WNi2 in #71, -2% equibiaxial strain in (001)
functional: PBEsol
lowest optical phonon at the zone centre (negative if imaginary): 155.1 cm⁻¹

Ag2CdSiS3Se in #8
functional: r²SCAN
lowest optical phonon at the zone centre (negative if imaginary): 34.26 cm⁻¹

RbLiH2I4 in I222
functional: MACE-MPA-0 (machine-learned potential)
lowest optical phonon at the zone centre (negative if imaginary): -34.87 cm⁻¹

Cs2SeI4 in #139, (001) in-plane biaxial strain of +3%, no out-of-plane cell relaxation
functional: r²SCAN
lowest optical phonon at the zone centre (negative if imaginary): 18.27 cm⁻¹
mean electronic relative permittivity: 3.321
long-wavelength refractive index (mean over directions): 1.822

In2GaAl3P6 in #21
functional: r²SCAN
lowest optical phonon at the zone centre (negative if imaginary): 78.82 cm⁻¹
mean lattice thermal conductivity at 300 K: 29.57 W/(m K)
mean lattice thermal conductivity at 300 K with a single isotope of each element: 29.77 W/(m K)

SrSiN2 in #122
functional: PET-OMat-S+D3(BJ) (machine-learned potential)
lowest optical phonon at the zone centre (negative if imaginary): 135.9 cm⁻¹

Pt3Se4Te2 in #156, at p = 0.5 GPa
functional: rVV10
lowest optical phonon at the zone centre (negative if imaginary): 30.58 cm⁻¹

TlSiTe3 in #12
functional: LDA
lowest optical phonon at the zone centre (negative if imaginary): 21.11 cm⁻¹

KIrSe2 in #164
functional: optB88-vdW
lowest optical phonon at the zone centre (negative if imaginary): 101.9 cm⁻¹

MoRu3Ge2 in P4/mmm
functional: r²SCAN
lowest optical phonon at the zone centre (negative if imaginary): 94.34 cm⁻¹

MnP-type WP in Pnma, +3% biaxial strain in the (001) plane
functional: PBEsol
lowest optical phonon at the zone centre (negative if imaginary): 123.7 cm⁻¹

Ag2Sc2S3Se in #5
functional: PBEsol
lowest optical phonon at the zone centre (negative if imaginary): 15.45 cm⁻¹
mean electronic relative permittivity: 7.162
long-wavelength refractive index (mean over directions): 2.676